Simulation summary

| formula | space group | case | theory | remark | result |
|---|---|---|---|---|---|
| ordered In₀.₅Al₁.₅O₃ | C2/m, No. 12 | - | LDA | - | average volume per atom 10.5 Å3/atom |
| Sr₂MgSn₂O₇ | P4̄2₁m, No. 113 | - | PBEsol | - | average volume per atom 16.5 Å3/atom |
| HfSnO₄ | P2/c, No. 13 | -2.4% biaxial strain in the (010) plane | PBE | - | energy difference ΔE with respect to the unstrained lattice 9.356 meV/atom; ⟨σ_∥⟩ (tension positive) -4.271 GPa |
| MnZnTe₂ | Cm, No. 8 | - | rev-vdW-DF2+U | - | total magnetic moment per atom 0.00 μ_B/atom |
| GeSb₂Se₄ | I4̄m2, No. 119 | at 1.5 GPa | PBE | - | average volume per atom 25.9 Å3/atom |
| Sc2AlN3 | C2/m | -4.5% uniaxial strain along [100], other dimensions held | PBEsol | - | average nearest-neighbor distance ⟨d_NN⟩ 2.099 angstrom; distance from nitrogen to the closest atom in its first coordination shell 2.051 angstrom; distance from nitrogen to the furthest atom in its first coordination sphere 2.242 angstrom |
| ordered CuCl₀.₂₅I₀.₇₅ | Cm, No. 8 | at 0.5 GPa | GFN1-xTB (tight binding) | - | orientationally averaged effective hole mass (harmonic average) 1.133 m₀ |
| ordered Sc₀.₈Al₀.₂N | Immm, No. 71 | - | r2SCAN | doubtful | average electron effective mass 0.29 m₀ |